DFT (PBEsol) predicts that Sn2SiGeO8 (space group Immm) has an avg. distance from Si to its 6 NNs of 1.837 angstrom.

PBE+D3(BJ) gives SiGeS2Se2 (space group P2_1/m) an avg. distance from Si to its 6 NNs of 2.395 angstrom.